- AuCu2Li in No. 119, biaxial ε∥ = +0.8%, (110) plane: r²SCAN (110) out-of-plane strain -0.592 %
- C7H3IN4 in No. 4, under 3 GPa pressure: HISS theoretical minimum direct band gap 3.680 eV, hole effective mass (harmonic mean over directions) 1.235 m0
- Pt5Ag in No. 123: EAM (force field) mean atomic volume 15.2 A^3/atom
- V2CrRu9 in P4/mmm: r²SCAN mean atomic volume 13.3 A^3/atom
- LiNCO in No. 160: PET-MAD-S 1.6 (machine-learned potential) (remark: without LO-TO splitting) ω_max(Γ) 2275 cm^-1
- Pb2NbIrO6 in No. 225: HSEsol theoretical bandgap energy 1.92 eV
- Zr12In2BiSb in No. 202: r²SCAN theoretical bandgap energy 0.00 eV
- MnFe in C2/m: RPA@r2SCAN (remark: doubtful: it includes the strain energy of another functional's geometry) formation energy 0.08 eV atom⁻¹